Hf3Ta3Sn2 (space group #155) by DFT (PBEsol) -> electronic DOS in a window of about ±0.4 eV centered on the Fermi energy 1.111 states/eV per atom, shear modulus (VRH average) 25.22 GPa, VRH-averaged elastic modulus E 71.35 GPa, ω_max(Γ) of the simulation cell 204.6 cm^-1, formation energy referenced to the Pm-3n phases of Hf3Sn and Ta3Sn 48.53 meV/atom, Poisson's ratio νH in the Hill approximation 0.415
Sn7Ge3Pb2 (space group P3m1) by DFT-LDA -> electronic DOS in a window of about ±0.4 eV centered on the Fermi energy 0.139 states/eV per atom
SrCaPt3Zn (space group #160) by DFT (PBEsol) -> electronic DOS in a window of about ±0.4 eV centered on the Fermi energy 0.352 states/eV per atom, ω_max(Γ) of the simulation cell 228.4 cm^-1, formation energy referenced to the R-3m phases of Ca2Pt3Zn and Sr2Pt3Zn 7.106 meV/atom
CeCo2P2 (space group #139) by DFT (PBEsol) (remark: doubtful) -> electronic DOS in a window of about ±0.4 eV centered on the Fermi energy 1.279 states/eV per atom, ω_max(Γ) of the simulation cell 380.4 cm^-1
Ca2La4Pd3Pt3 (space group #139) by TM -> electronic DOS in a window of about ±0.4 eV centered on the Fermi energy 0.593 states/eV per atom
CrWMo2Pt8 (space group #139) by BLYP -> electronic DOS in a window of about ±0.4 eV centered on the Fermi energy 0.774 states/eV per atom, spin polarization around the Fermi energy 4.38 %, largest local magnetic moment (spin contribution) 1.400 μ_B
LaRhGe3 (space group #42) by DFT (PBEsol) -> electronic DOS in a window of about ±0.4 eV centered on the Fermi energy 0.325 states/eV per atom
Rb2NbF4 (space group #69) by r2SCAN+D3(BJ) -> electronic DOS in a window of about ±0.4 eV centered on the Fermi energy 0.747 states/eV per atom